First-principles data

| Compound | System | Theory | Remark | Result |
|---|---|---|---|---|
| O_i near the SiO2/GaN interface, both polar faces of GaN | 3.0 Å into the GaN from interface 1, the Ga face, (0001), of GaN against SiO2, bonded to 4 Ga at charge +2, bonded to 3 Ga + 1 N at charge 0, Fermi level at the VBM of GaN, against O2 molecules | HISS | one site in one model; not checked against measurements | E^f (q = 0) 1.33 eV |
| interstitial C atom close to the interface between SiO2 and 4H-SiC(1-100) | 1.0 Å into the amorphous SiO2 from interface 2, bonded to 1 C + 3 Si at charge +2, bonded to 1 C + 2 Si at charge -2, Fermi level at the VBM of 4H-SiC, against graphite | HSE06 | one site in one model; its depth differs with its charge; not checked against measurements | E^f (q = +2) 0.74 eV |
| indium interstitial close to the amorphous Al2O3/amorphous InGa3Zn2O8 interface | 1.7 Å into the amorphous InGa3Zn2O8 from interface 1, bonded to 5 O at charge +3, bonded to 3 O + 1 Zn at charge +1, Fermi level at the VBM of amorphous InGa3Zn2O8, against tetragonal In | HISS | one site in one model; includes a wider rearrangement of the stack; not converged with the cell's size; a hybrid's energy for a metal is a doubtful reference; not checked against measurements | E^f (q = +3) -8.96 eV; E^f (q = +1) -2.37 eV |
| atomic H on acac-precovered Mo(110) (2.3 acac/nm²) | 1.75 nm² cell, acac: acetylacetonate | RPBE//rev-vdW-DF2 | the same calculation in rev-vdW-DF2 missed its lab check on clean surfaces; the layer has a lower arrangement that the search missed | ΔE_form, H2(g) reference -0.41 eV |